First-principles data

formula	space group	system	method	calculated minimum direct band gap [eV]
SnSiO4	Cmmm, No. 65	(010) surface, 9.7 Å film	PBEsol	1.448
SrCaGe	F-43m, No. 216	(110) surface, 7.8 Å film	HSE06	0.362